Computed values

formula & case & method & d$_{min}$(C_ads-Rh_surf) [Å] & largest adsorption-induced change in C-C bond length [Å] \\
\hline
CpH adsorbed on bare Rh(111) & coverage 1.01 × 10¹⁴ cm⁻², molecular state & r2SCAN+rVV10 & 2.10 & 0.142 \\